Calculated properties

- C8H10K4O13 [C2]: r2SCAN+rVV10 C44 10.0 GPa, C55 11.4 GPa, C66 4.9 GPa, C15 -7.7 GPa, C25 0.2 GPa, C35 -2.8 GPa
- Ba5Ca [C2/m]: r²SCAN mean Bader charge on barium atoms 0.21 e, mean Bader charge on calcium atoms -1.04 e
- MnWMoO6 [Pc]: r2SCAN+U average volume per atom 11.6 Å³ per atom
- LaMg5Zn2 [Immm]: r²SCAN L* value 86, colour parameter a* 0.00, color parameter b* 5, C* 5